{"compound": "AlN", "space_group": "P6_3mc", "system": "N primary knock-on atom (PKA), wurtzite structure, bonded to 4 Al, 192-atom cell at 0 K, kicked along [0.19 0.81 -1 0.17], 14° from pointing at a bonded neighbour, on a line that passes 0.4 Å from the Al atom 1.8 Å ahead, one trajectory after a recoil of 61.6 eV", "method": "r2SCAN molecular dynamics", "final number of aluminum vacancies (V_Al)": 0.00, "final number of nitrogen vacancies (V_N)": 1, "final N_int + N_off-site + N_antisite": 2, "N_repl (same-species replacements)": 0.00, "final distance of the primary recoil atom from its original lattice site [Å]": 3.8}